Computed values

When Al2LaO6Y in I-42m (at 1.5 GPa) is calculated with SCAN (remark: doubtful), the hole mass (harmonic mean over directions) is 1.129 m_e. We ran PBE on HfMgO8Ta2 in P2 and found that its hole mass (harmonic mean over directions) is 2.268 m_e. We ran PBEsol on TiSiO4 in I-4 (remark: doubtful) and found that its hole mass (harmonic mean over directions) is 1.634 m_e. We ran PBE+D4 on AlGa3N4 in R-3m (+1.5% biaxial strain in the (0001) plane) and found that its hole mass (harmonic mean over directions) is 0.715 m_e. When LuO6Pb2Ta in P4/mmm is calculated with PBEsol (remark: doubtful), the hole mass (harmonic mean over directions) is 0.805 m_e. We ran LDA (VWN) on SSeZn2 in P3m1 (+1% biaxial strain in the (0001) plane) and found that its hole mass (harmonic mean over directions) is 0.277 m_e. We ran PBEsol on Ba5P4 in Pnma and found that its hole mass (harmonic mean over directions) is 0.654 m_e. We ran WC on phosgenite-type Br2CO3Pb2 and found that its hole mass (harmonic mean over directions) is 0.900 m_e.